Computed values

orthorhombic Cu1 Ge3 Sr2 (Fmmm, orthorhombic) by r²SCAN => average imaginary part of the interband relative permittivity (800–2500 nm) 14
orthorhombic Ag2 Al1 Pd3 (Cmmm, orthorhombic) by r²SCAN => average imaginary part of the interband relative permittivity (800–2500 nm) 27